Calculated properties

formula; space group; theory; mixing energy relative to PbSiO3 and PbGeO3 in the Pm-3m structure [meV atom⁻¹]
Pb2SiGeO6; Fm-3m; RPA@r2SCAN; -2.717